With MACE-MPA-0 (machine-learned potential), we obtain for Mg2SeTe (space group I-42d) (+2.4% biaxial strain in the (001) plane) a V/N of 30.8 Å^3/atom.

With PET-OMat-S (machine-learned potential), we obtain for Ni₃Ge (space group #194) (-2.4% [11̄00] uniaxial strain) a lowest Γ-point phonon frequency excluding acoustic modes (imaginary reported as negative) of 51.44 cm⁻¹.